First-principles data

crystal; symmetry; case; functional; remark; result
Bi2O2Te0.25Se0.75; I4/mmm; random alloy; DFT-r2SCAN; -; "mixing energy per atom (ΔE_mix) 5.1 meV per atom; mixing enthalpy interaction parameter 0.137 eV per shared site; mass density 9.42 g/cm³; unit-cell volume increase over the Vegard value 0.2 %"
Cu0.5Ag0.5CrSe2; R3m; random alloy; DFT-r2SCAN; -; "mixing energy per atom (ΔE_mix) 18.6 meV per atom; mixing enthalpy interaction parameter 0.297 eV per shared site; net spin magnetization 0.00 μ_B/atom; mass density 6.09 g/cm³; unit-cell volume increase over the Vegard value 0.1 %"
W0.25Cr0.75B; I41/amd; random alloy; DFT-r2SCAN; -; "mixing energy per atom (ΔE_mix) 17.0 meV per atom; mixing enthalpy interaction parameter 0.182 eV per shared site; net spin magnetization 0.00 μ_B/atom; mass density 8.94 g/cm³; unit-cell volume increase over the Vegard value 1.9 %"
Ca0.875La0.125VO3; Pnma; random alloy; r2SCAN+U; -; "mixing energy per atom (ΔE_mix) -7.5 meV per atom; mixing enthalpy interaction parameter -0.343 eV per shared site; net spin magnetization 0.00 μ_B/atom; mass density 4.60 g/cm³; unit-cell volume increase over the Vegard value 0.0 %"
ZrSiSSe (Se fraction 0.25); P4/nmm; random alloy; DFT-r2SCAN; -; "mixing energy per atom (ΔE_mix) 7.3 meV per atom; mixing enthalpy interaction parameter 0.117 eV per shared site; mass density 5.16 g/cm³; unit-cell volume increase over the Vegard value -0.1 %"
Pt(Te0.24Se0.76)2; P-3m1; random alloy; r2SCAN+rVV10; -; "mixing energy per atom (ΔE_mix) 17.4 meV per atom; mixing enthalpy interaction parameter 0.143 eV per shared site; mass density 9.42 g/cm³; unit-cell volume increase over the Vegard value 0.3 %"
ZnTaSbO6; P42/mnm; random alloy; DFT-r2SCAN; -; "mixing energy per atom (ΔE_mix) 5.2 meV per atom; mixing enthalpy interaction parameter 0.094 eV per shared site; mass density 7.49 g/cm³; unit-cell volume increase over the Vegard value 0.3 %"
Y5.333Sc0.667WO12; R-3; random alloy; DFT-r2SCAN; -; "mixing energy per atom (ΔE_mix) 4.9 meV per atom; mixing enthalpy interaction parameter 0.157 eV per shared site; mass density 5.79 g/cm³; unit-cell volume increase over the Vegard value 0.3 %"
BN0.964As0.036; P63/mmc; random alloy; r2SCAN+rVV10; The cell didn't keep the structure that is given, since its atoms moved up to 1.1 Å from their sites and the atoms of one kind of site moved 0.17 Å together, so its values are those of a distorted form; "mixing energy per atom (ΔE_mix) 47.6 meV per atom; mixing enthalpy interaction parameter 2.762 eV per shared site; mass density 2.28 g/cm³; unit-cell volume increase over the Vegard value 7.6 %"
LuV0.5As0.5O4; I41/amd; random alloy; DFT-r2SCAN; -; "mixing energy per atom (ΔE_mix) -0.5 meV per atom; mixing enthalpy interaction parameter -0.013 eV per shared site; mass density 6.60 g/cm³; unit-cell volume increase over the Vegard value 0.0 %"
GdGa0.875Sc0.125O3; Pnma; random alloy; DFT-r2SCAN; -; "mixing energy per atom (ΔE_mix) 3.4 meV per atom; mixing enthalpy interaction parameter 0.153 eV per shared site; net spin magnetization 0.00 μ_B/atom; mass density 7.93 g/cm³; unit-cell volume increase over the Vegard value 0.1 %"
Pb0.255Mg0.745S; Fm-3m; random alloy; r2SCAN+rVV10; -; "mixing energy per atom (ΔE_mix) 83.5 meV per atom; mixing enthalpy interaction parameter 0.881 eV per shared site; mass density 4.30 g/cm³; unit-cell volume increase over the Vegard value 2.0 %"